According to HSE06, Sr2Al2O5 [P4/mmm] has a calculated minimum direct band gap of 3.401 eV and an optical transition energy (median) of 12.35 eV.
When SrTiO3 (Pm-3m) is measured, the smallest direct gap is 3.74 eV (photoelectrolysis quantum efficiency). According to HSE06, SrTiO3 [R3c] has a calculated minimum direct band gap of 3.555 eV.
At the QSGW level, Zn2HgSe2Te [Cm] shows a calculated minimum direct band gap of 1.788 eV.
According to GGA-PBEsol, In4Al3P6Sb [R3m] has a calculated minimum direct band gap of 0.391 eV.